Computed values

When a neutral O monovacancy (V_O) (site 4 of 4) in CaZrTi2O7 in C2 (33-atom supercell, referenced to the pure elements) is calculated with HSE, the E_f is 5.99 eV.
When a neutral Fe monovacancy (V_Fe) (next to 4 Fe and 4 Si) in triiron silicide in P4/mmm (32-atom cell, Fe-rich growth conditions) is calculated with DFT-LDA, the E_f is 1.35 eV.